* K5As4 (P1): r2SCAN+rVV10 net spin moment 0.00 μB per atom
* Sc4Ta2C5 (C2/m, no. 12): r2SCAN meta-GGA (remark: the magnetic order is undecided) net spin moment 0.05 μB per atom
* BaLa2BC2O (Cmcm, no. 63): r2SCAN meta-GGA net spin moment 0.00 μB per atom
* OsSeS (P2_13, no. 198): r2SCAN meta-GGA net spin moment 0.00 μB per atom
* BaPt63 (Fm-3m): r2SCAN meta-GGA (remark: the magnetic order is undecided) net spin moment 0.23 μB per atom
* K15AgN16O16F32 (Cm, no. 8): r2SCANh net spin moment 0.00 μB per atom
* ordered Hg0.25Cd0.75O (Cmmm, no. 65): r2SCAN meta-GGA net spin moment 0.00 μB per atom
* Nd(OH)3 (P63/m): r2SCAN+rVV10 (remark: 4f moments left out) net spin moment 0.00 μB per atom
* Pb26HgS27 (Fm-3m, no. 225): r2SCAN+rVV10 net spin moment 0.00 μB per atom
* LaYbYHfSe6 (R3, no. 146): r2SCAN meta-GGA net spin moment 0.00 μB per atom
* TaSi38BC40 (Pmm2, no. 25): r2SCAN+rVV10 net spin moment 0.00 μB per atom
* La2In3Bi3 (Pmmm): r2SCAN+rVV10 net spin moment 0.00 μB per atom
* La4NiAg (F-43m, no. 216): r2SCAN meta-GGA net spin moment 0.00 μB per atom
* chalcopyrite silver aluminum ditelluride: HSEsol net spin moment 0.00 μB per atom
* Zr6Pd7Al16 (Fm-3m, no. 225): r2SCAN meta-GGA net spin moment 0.00 μB per atom
* Mg12AsTe10Br (P-42m, no. 111): r2SCAN+rVV10 net spin moment 0.00 μB per atom